DFT results

r²SCAN ΔSCF gives an O atom (neighbours Ga at 1.95 Å (which has 3 O), Zn at 1.96 Å (4 O), Ga at 1.96 Å (5 O), Zn at 2.07 Å (4 O); 3.03 Å from the defect) at an O vacancy with one H 2.8 Å away (charge -1; as H on metal; the missing O was bonded to 1 Ga and 2 Zn; the metals nearest to the vacant site are Zn at 1.5 Å, Ga at 1.6 Å, Zn at 1.9 Å, Zn at 3.2 Å and Zn at 3.5 Å) in a-GaZnO (Ga:Zn = 1:5) (remark: not checked against measurements; a learned potential made the glass; metals trap two of the electrons, and in HSE06 such forms are almost never as stable as charge +1; without the cell's charged background, about 0.2 eV higher per unit of positive charge) an O 1s core-level shift (CLS) from the mean O binding energy in the pristine film of 0.40 eV.